{"formula": "O vacancy with added N near the amorphous SiO₂/amorphous InGaZnO₄ interface", "case": "at a depth of 3.3 Å in amorphous InGaZnO₄ from interface 1", "xc": "DFT-HSE06", "remark": "one site in one model; the glass itself may hold the carrier; the passivant doesn't stay bonded at the defect; includes a wider rearrangement of the stack; an unsure charge correction; this method missed its lab check", "+5/-1 trap level above the valence band edge of amorphous InGaZnO₄ [eV]": 2.33}
{"formula": "interstitial oxygen near the interface between amorphous Al₂O₃ and the underlying amorphous InGaZnO₄", "case": "host a-Al₂O₃, depth from interface 2: 5.0 Å, bonded neighbors: 1 O at q = +2, 3 Al at q = -2", "xc": "TASK", "remark": "one site in one model; one charge is only metastable; the glass itself may hold the carrier; not converged with the cell's size; its depth differs with its charge; the same calculation in HSE06 missed its lab check", "+2/0 trap level above the valence band edge of amorphous InGaZnO₄ [eV]": 0.13}